[DFT (PBEsol)] Sr2Ni3 (P-3m1): ΔHf = -0.08 eV atom⁻¹
[DFT (LDA)] Zr4NbC5 (I4/mmm, no. 139): ΔHf = -0.91 eV atom⁻¹
[BEEF-vdW] Pd2Te3 (R-3m) (remark: doubtful: it includes the strain energy of another functional's geometry): ΔHf = -0.26 eV atom⁻¹
[OFR2] CaMgAl4 (F-43m, no. 216): ΔHf = -0.16 eV atom⁻¹
[DFT (PBEsol)] Ta3NbIr5 (Imm2, no. 44): ΔHf = -0.55 eV atom⁻¹
[optB88-vdW] Nb2Mo3S7Se3 (Cm) (remark: doubtful: it includes the strain energy of another functional's geometry): ΔHf = -1.02 eV atom⁻¹
[DFT (PBEsol)] ScHf3C2S2 (P3m1, no. 156): ΔHf = -1.45 eV atom⁻¹
[BLYP] Li4Bi4SeS3 (Cm) (remark: doubtful: it includes the strain energy of another functional's geometry): ΔHf = -0.75 eV atom⁻¹
[r²SCAN+D3(BJ)] MgW4Ir5 (P4/mmm, no. 123) (remark: doubtful: it includes the strain energy of another functional's geometry): ΔHf = -0.32 eV atom⁻¹
[DFT (PBEsol)] WSe3O12 (R-3, no. 148): ΔHf = -0.78 eV atom⁻¹
[BEEF-vdW] B4AlP3As2 (Imm2, no. 44): ΔHf = -0.19 eV atom⁻¹
[DFT (r2SCAN)] ZrAuIn (P-62m): ΔHf = -0.52 eV atom⁻¹
[TM] YAuSi (P-62m, no. 189) (remark: doubtful: it includes the strain energy of another functional's geometry): ΔHf = -0.85 eV atom⁻¹
[WC] Ca2MgNi2 (Immm): ΔHf = -0.12 eV atom⁻¹
[PET-OMat-S (machine-learned potential)] Ba2Y2Bi2S (I4/mmm): ΔHf = -1.16 eV atom⁻¹
[hybrid DFT (HSE06)] CuCdAlS3 (Cm, no. 8): ΔHf = -0.89 eV atom⁻¹
[rev-vdW-DF2] SrScHfPt2 (I-4m2, no. 119) (remark: doubtful: it includes the strain energy of another functional's geometry): ΔHf = -0.93 eV atom⁻¹
[DFT (r2SCAN)] CoPt (I41/amd, no. 141) (remark: doubtful: it includes the strain energy of another functional's geometry): ΔHf = -0.10 eV atom⁻¹ [measured: CoPt (P4/mmm): formation enthalpy -26.8 kJ/mol (ordered)]
[hybrid DFT (HSE06)] VCoNi2Si5 (Imm2, no. 44) (remark: doubtful: it includes the strain energy of another functional's geometry): ΔHf = -0.38 eV atom⁻¹
[DFT (r2SCAN)] ScHfCu (P4/nmm, no. 129): ΔHf = -0.13 eV atom⁻¹
[DFT (LDA)] RhIn2 (Fm-3m): ΔHf = -0.32 eV atom⁻¹
[DFT (r2SCAN)] Zn4HgSeTe4 (P1, no. 1): ΔHf = -0.53 eV atom⁻¹
[SG4] CdHgAsBr (Pmma) (remark: doubtful: it includes the strain energy of another functional's geometry): ΔHf = -0.31 eV atom⁻¹
[DFT (r2SCAN)] Th2Tl2Au2SeS5 (Amm2, no. 38) (remark: doubtful: it includes the strain energy of another functional's geometry): ΔHf = -1.25 eV atom⁻¹
[rVV10] Mg3Y3Pt2Al (P-62m) (remark: doubtful: it includes the strain energy of another functional's geometry): ΔHf = -0.71 eV atom⁻¹
[BLYP] Au8In (C2/m) (remark: doubtful: it includes the strain energy of another functional's geometry): ΔHf = 0.08 eV atom⁻¹
[DFT (r2SCAN)] ZrRu2Si2 (I4/mmm): ΔHf = -0.84 eV atom⁻¹
[r²SCAN+SOC] Ba5SnS6 (C2/m, no. 12) (remark: doubtful: it includes the strain energy of another functional's geometry): ΔHf = -2.08 eV atom⁻¹
[SevenNet-l3i5 (machine-learned potential)] Pt2InS3 (P-3m1): ΔHf = -0.45 eV atom⁻¹
[DFT (PBEsol)] Ag4Cd2SiGeS8 (Pm, no. 6): ΔHf = -0.41 eV atom⁻¹
[r²SCAN+D3(BJ)] GaTaO4 (Pbcn): ΔHf = -2.70 eV atom⁻¹
[MACE-MPA-0 (machine-learned potential)] SrPdO3 (Cmcm, no. 63): ΔHf = -1.54 eV atom⁻¹